Simulation summary

formula	symmetry	functional	calculated minimum direct gap minus fundamental gap from G0W0, excluding exciton binding [eV]
PbI2	R3m	G₀W₀@r²SCAN	0.27